{"formula": "InGaZnO4 in the amorphous phase", "case": "O atom (bonded to 1 In, 1 Ga and 1 Zn; 3.57 Å from the defect) at an O vacancy holding one H (charge +1; as H on metal; the missing O was bonded to 1 In, 1 Ga and 2 Zn; nearest metals Ga at 1.9 Å, Zn at 2.3 Å, Zn at 2.4 Å, In at 2.5 Å and Zn at 3.2 Å)", "xc": "LAK on r2SCAN geometries", "remark": "such values missed their lab check; a learned potential made the glass; the sign means little, as η is near 1", "¹⁷O NMR quadrupolar coupling parameter C_Q [MHz]": 4.53}